Calculated properties

Crystal; Symmetry; Theory; Average volume per atom [Å3/atom]
Cu6MoO8; Pm-3; PBEsol; 10.7